DFT results

tetragonal NiTiSi4 in P4/mmm, tetragonal, +1.6% biaxial strain in the (100) plane / SevenNet-0 (machine-learned potential) / elastic strain energy: 3.534 meV/atom / mean in-plane stress (negative in compression): 2.315 GPa
Ag2Pd2SnSb in P4mm / OFR2 / calculated VBM–CBM gap: 0.00 eV
rhombohedral Zn3Hg2SeTe4 in R3m, rhombohedral / DFT (r2SCAN) / volume per atom: 30.1 A^3/atom
hexagonal AlZnV4C2 in P-6m2, hexagonal, on the lattice of V4AuAlC2 / OFR2 / D(E) averaged from about 0.2 eV below to about 0.2 eV above E_F: 0.606 states/eV per atom
ScAlO3 in P21/m, +1.5% biaxial strain in the (100) plane / HSE06+BSE / binding energy E_b of the lowest-energy direct exciton: 1.361 eV / lowest dipole-allowed exciton energy: 5.524 eV / index of refraction n at a wavelength of 589 nm accounting for electron-hole attraction: 1.930
monoclinic SnGa4O8 in C2/m, monoclinic / DFT (PBEsol) / volume per atom: 11.6 A^3/atom
tetragonal GaAgAu2 in P4/mmm, tetragonal / hybrid DFT (HSE06) / D(E) averaged from about 0.2 eV below to about 0.2 eV above E_F: 0.282 states/eV per atom / mean Fermi velocity ⟨v_F⟩: 12.14 10⁵ m/s
tetragonal La3O4Cl in P4/mmm, tetragonal / hybrid DFT (HSE06) / calculated direct band gap: 4.236 eV